According to r2SCANh, Mg2Sn2SbP3 (space group C2) has a net magnetization of 0.00 μ_B/atom.
At the r2SCAN+rVV10 level, trigonal Ta$_{3}$SI$_{7}$ (space group P3m1, #156) shows a density of 7.24 g/cm^3, a ΔE vs. competing phases of -9 meV atom⁻¹ and a cohesive energy per atom of 4.14 eV per atom.
According to r2SCANh, cubic InRhRb$_{2}$H$_{6}$ (space group Fm$\bar{3}$m, #225) has a heat of formation of -0.26 eV per atom.
At the r2SCAN+rVV10 level, tetragonal AuTl$_{5}$I$_{4}$ (space group P4/m, #83) shows a net magnetization of 0.00 μ_B/atom.
At the r2SCAN+rVV10 level, B20 cobalt monosilicide (space group P2$_{1}$3, #198) shows a theoretical energy band gap of 0.00 eV.
At the r2SCAN meta-GGA level, hexagonal Be$_{2}$AcYbSi$_{2}$ (space group P6$_{3}$/mmc, #194) shows an atomic volume of 19.9 A^3/atom.
According to DFT (PBE), tetragonal Bi$_{2}$YO$_{4}$I (space group P4/mmm, #123) has a density of 7.64 g/cm^3, a ΔE vs. competing phases of -41 meV atom⁻¹ and a cohesive energy per atom of 4.79 eV per atom.
At the r2SCAN+rVV10 level, Ba(OH)2·H2O (space group Pm) shows a density of 4.19 g/cm^3 and a cohesive energy per atom of 4.13 eV per atom. Measurements on Ba(OH)2(H2O) (phase not stated) find a density of 3.743 g/cm³ (powder, relative density).
At the r2SCAN meta-GGA level, LaMgCu (space group P-62m) shows a shear elastic modulus of 15 GPa and a modulus of elasticity in tension of 42 GPa.
At the r2SCAN meta-GGA level, tetragonal GaCo$_{4}$Fe$_{2}$Si (space group P4/mmm, #123) shows an atomic volume of 11.2 A^3/atom.
According to an optimally tuned hybrid (PBE-based, with a spin-orbit correction), orthorhombic CaYO$_{4}$N (space group Cmm2, #35) has a theoretical smallest vertical gap minus fundamental gap at the optimally tuned hybrid level of 0.23 eV.
At the r2SCAN+U+rVV10 level, rhombohedral Fe$_{2}$K$_{3}$Cl$_{9}$ (space group R3m, #160) shows a density of 2.60 g/cm^3 and a ΔE vs. competing phases of -9 meV atom⁻¹.
At the r2SCAN+rVV10 level, CsNaSc2S4 (space group R-3m) shows an atomic volume of 22.7 A^3/atom.
According to the learned potential PET-MAD, at its own relaxed structure and not DFT's, hexagonal Al$_{5}$Th$_{3}$ (space group P$\bar{6}$2m, #189) has a volume from machine-learning force field relaxation without DFT refinement of 23.98 A^3/atom, a formation energy from geometry optimization with a machine learning interatomic potential alone of -0.396 eV per atom and a MLIP hull distance at the MLIP-optimized geometry of 46 meV atom⁻¹.
At the HSE06 hybrid DFT level, orthorhombic PdK$_{2}$As$_{2}$ (space group Cmcm, #63) shows a theoretical minimum direct energy gap of 1.60 eV.
At the r2SCAN+rVV10 level, Ca3SbN (space group Pm-3m) shows a bulk modulus K of 64 GPa.
At the r2SCAN+D4 level, cubic Hg$_{3}$Se$_{2}$F$_{2}$ (space group I2$_{1}$3, #199) shows a heat of formation of -0.91 eV per atom.
At the r2SCAN linear response, Monte Carlo level, C1b NiMnSb (transition: Curie) shows a T$_{C}$ from linear-response J$_{ij}$ of 930 K. As measured, it has a Curie temperature of 728 K (half-Heusler).
According to r2SCAN meta-GGA, W2ReCo (space group P42/mmc) has a heat of formation of 0.15 eV per atom.
According to HSE06 hybrid DFT, tetragonal MgC$_{2}$ (magnesium acetylide) (space group P4$_{2}$/mnm, #136) has a theoretical minimum direct energy gap of 3.99 eV.
According to r2SCAN+rVV10, tetragonal CuCs$_{2}$O$_{2}$ (space group P4$_{2}$/mbc, #135) has a heat of formation of -1.07 eV per atom.
At the r2SCAN meta-GGA level, orthorhombic BiBaRb (space group Pnma, #62) shows a net magnetization of 0.00 μ_B/atom.
At the r2SCAN meta-GGA level, trigonal ordered Sr$_{0.5}$Ca$_{0.5}$MnOS (space group P3m1, #156) shows a net magnetization of 0.00 μ_B/atom.
At the DFT (PBE) level, orthorhombic MgSrGe (space group Pnma, #62) shows a heat of formation of -0.54 eV per atom.
At the r2SCAN meta-GGA level, Li2LuYO4 (space group I-4m2) shows a density of 5.77 g/cm^3, a ΔE vs. competing phases of 22 meV atom⁻¹ and a cohesive energy per atom of 6.03 eV per atom.
According to DFT (PBE), tetragonal ReNa$_{2}$O$_{4}$F (space group P4$_{2}$22, #93) has a heat of formation of -2.04 eV per atom.
At the r2SCAN meta-GGA level, cubic AlSi (space group F$\bar{4}$3m, #216) shows an atomic volume of 23.4 A^3/atom.
According to DFT (PBE), Yb4Bi3 (space group I-43d) has an atomic volume of 31.3 A^3/atom.
According to HSE06 hybrid DFT, trigonal MgLi$_{2}$O$_{2}$ (space group P$\bar{3}$m1, #164) has a theoretical energy band gap of 6.82 eV.
At the r2SCAN+U level, tetragonal UNa$_{2}$F$_{8}$ (space group I4/mmm, #139) shows a net magnetization of 0.00 μ_B/atom.
At the r2SCAN+rVV10 level, rhombohedral Au$_{3}$Pd$_{7}$Ac$_{2}$ (space group R3m, #160) (nonmagnetic calculation) shows a heat of formation of -0.60 eV per atom.
According to r2SCAN meta-GGA, rhombohedral VLiF$_{3}$ (space group R$\bar{3}$m, #166) has a heat of formation of -2.58 eV per atom.